Computed values

Calculations on Sr2GaNbO6 (I4/m) with DFT (r2SCAN) yield an E_form of -2.98 eV per atom.
Calculations on CF2Y2 (P-3m1) with DFT (r2SCAN) yield an E_form of -2.70 eV per atom.
Calculations on Al2SbP (I-42d) with DFT (r2SCAN) yield an E_form of -0.47 eV per atom.
Calculations on B2CoReW (Imm2) with DFT (r2SCAN) yield an E_form of -0.36 eV per atom.
Calculations on Cr2Si (I4/mcm) (spin-paired calculation) with DFT (r2SCAN) yield an E_form of 0.05 eV per atom.
Calculations on Nb3Ti2 (I4/mmm) with DFT (r2SCAN) yield an E_form of 0.07 eV per atom.
Calculations on Co3Fe2Mn (P4/mmm) with DFT (r2SCAN) yield an E_form of -0.23 eV per atom.
With DFT (r2SCAN), we obtain for ordered Mg0.25Zn0.75Te (I-42m) an E_form of -0.68 eV per atom.
Calculations on AsNiO3 (P1) with DFT (r2SCAN) yield an E_form of -1.25 eV per atom.
With DFT (r2SCAN), we obtain for Mn2O6Ti (P-31m) an E_form of -2.42 eV per atom.
With DFT (r2SCAN), we obtain for A15 Mo3Sn (Pm-3n) an E_form of 0.06 eV per atom.
With DFT (r2SCAN), we obtain for NbCu2 (P6/mmm) an E_form of -0.02 eV per atom.
With r2SCAN+U, we obtain for AsCoO6Pt (P312) an E_form of -0.94 eV per atom.
Calculations on Ca3Ga2Ge2SiO12 (I41/acd) with hybrid DFT (HSE06) yield an E_form of -2.47 eV per atom.
With DFT (r2SCAN), we obtain for Cu2GaInO4 (P-3m1) an E_form of -1.36 eV per atom.
Calculations on Cu2GeTeS2 (Cc) with DFT (r2SCAN) yield an E_form of -0.26 eV per atom.